Computed values

Within r²SCAN, In₄Ni₂Y₃ [P-6, No. 174] is found to have a mean Bader effective charge QB of Y of 1.57 e, a mean Bader effective charge QB of Ni of -1.18 e and a mean Bader effective charge QB of In of -0.58 e.
CoHf₃Te₂Ti₃ [P-62m, No. 189] was studied in r²SCAN, where its R(450 nm) equals 45 %, its R(550 nm) equals 51 %, its R(633 nm) equals 57 % and its R(650 nm) equals 58 %.